Calculated properties

PtS2 (P63mc), sheet, 1 layer | r2SCAN+D3(BJ) | spectral absorptance of the suspended film at a wavelength of 589 nm 2.247 % | spectral absorptance of the suspended film at a wavelength of 193 nm 4.308 %
HgS(100) (Pmn2_1, #31), 9.6 Å thick film | GGA-PBEsol | spectral absorptance of the suspended film at a wavelength of 589 nm 5.476 % | spectral absorptance of the suspended film at a wavelength of 193 nm 16.59 %
AlB3N2P2 (Cm, #8), atomically thin sheet, 2-layer | r2SCAN+D3(BJ) | spectral absorptance of the suspended film at a wavelength of 589 nm 0.001 % | spectral absorptance of the suspended film at a wavelength of 193 nm 24.18 %
B1 KBr(001), 19.7 Å thick film | HSE | spectral absorptance of the suspended film at a wavelength of 589 nm 0.000 % | spectral absorptance of the suspended film at a wavelength of 193 nm 4.121 %
BSe (R-3m, #166), atomically thin sheet, 4-layer | r2SCAN+D3(BJ) | spectral absorptance of the suspended film at a wavelength of 589 nm 0.000 % | spectral absorptance of the suspended film at a wavelength of 193 nm 49.21 %
WMoS2Te2 (Pm, #6), atomically thin sheet, 1-layer-thick film | HSE06+D3(BJ) | spectral absorptance of the suspended film at a wavelength of 589 nm 4.998 % | spectral absorptance of the suspended film at a wavelength of 193 nm 16.68 %
PbSnO3(100) (C2/m, #12), 18.8 Å thick film | GGA-PBEsol | spectral absorptance of the suspended film at a wavelength of 589 nm 0.260 % | spectral absorptance of the suspended film at a wavelength of 193 nm 24.75 %
HgPH3 (P21/m), sheet, 1 layer | HISS+SOC | spectral absorptance of the suspended film at a wavelength of 589 nm 0.000 % | spectral absorptance of the suspended film at a wavelength of 193 nm 5.971 %
Mg2NF(001) (I4_1/amd, #141), 7.5 Å thick film | r²SCAN | spectral absorptance of the suspended film at a wavelength of 589 nm 0.000 % | spectral absorptance of the suspended film at a wavelength of 193 nm 6.592 %
WReS2Se2 (Cm, #8), atomically thin sheet, 1-layer-thick film | MS-B86bl | spectral absorptance of the suspended film at a wavelength of 589 nm 4.696 % | spectral absorptance of the suspended film at a wavelength of 193 nm 15.26 %
ScTaO4 (P2/m), sheet, 1 layer | rVV10 | spectral absorptance of the suspended film at a wavelength of 589 nm 0.000 % | spectral absorptance of the suspended film at a wavelength of 193 nm 6.792 %
CdO(001) (Fm-3m, #225), 16.5 Å thick film | r²SCAN | spectral absorptance of the suspended film at a wavelength of 589 nm 5.595 % | spectral absorptance of the suspended film at a wavelength of 193 nm 21.74 %